DFT results

compound  symmetry  system  theory  remark  result
baddeleyite-type HfO2  -  copper-calcium pair (Cu_{i}–Ca_{Hf}), charge 0, spin 1/2, about C1 symmetry, nucleus: Ca with 7 O at 2.19 to 2.40 Å and 1 Cu at 2.52 Å, part of the defect, 2.52 Å from the atom with the most spin  DD-PBE0 on HSE06 geometries  -  ⁴³Ca quadrupolar coupling constant C_Q 1.26 MHz; net spin within the atom's Voronoi cell -0.003 electrons
otherwise clean InP(111)A-2×2  -  reaction C2H5* → H* + C2H4(g) (β-hydride elimination; the group's β H atom goes to a surface P atom that is bonded to its site) at two bonded surface atoms (In-C2H5 and bare P), 1.80 nm² cell  HSE06-D3(BJ)//r2SCAN+rVV10  not checked against measurements  activation energy barrier (E_a) 1.11 eV; backward barrier from the adsorbed products 0.51 eV
HfZrO4  Pc  Ga on Hf's site next to Ta on Hf's site, polar orthorhombic phase, Hf and Zr in alternate (001) planes, charge +1, spin 1/2, about C1 symmetry, nucleus: Hf with 7 O at 2.03 to 2.37 Å, 2.37 Å from the atom with the most spin  r2SCAN on HSE06 geometries  a lower, rearranged state exists; the isotropic part lacks core polarization  isotropic hyperfine coupling constant of ¹⁷⁷Hf -12.0 MHz; ¹⁷⁷Hf dipolar HFC A_dip (A∥ = A_iso + 2A_dip) 0.35 MHz
diamond cubic Si  -  zinc-sulfur pair (Zn_{Si}–S_{Si}), charge +1, spin 1/2, about Cs symmetry, nucleus: Si with 3 Si at 2.32 to 2.36 Å and 1 Zn at 2.41 Å, with the most spin, mean of 2 alike  HSE  probably depends on the cell's size; the isotropic part lacks core polarization  ²⁹Si principal hyperfine coupling constant (smallest in magnitude) -32.5 MHz; ²⁹Si principal hyperfine coupling constant (intermediate in magnitude) -33.8 MHz; largest-magnitude principal component of A(²⁹Si) -97.7 MHz